First-principles data

CuMg2AlTe4 (space group I-4) by r2SCAN+rVV10 -> average volume per atom 30.1 Å³ per atom
Th5N4H8 (space group C2/m) by r2SCAN -> formation enthalpy -1.17 eV atom⁻¹
HfPtGa (space group F-43m), neutral V_Ga defect, Ga-rich limit by r2SCAN -> formation energy E_f 2.12 eV
TmFe2Si2 (space group I4/mmm) by r2SCAN -> average volume per atom 15.2 Å³ per atom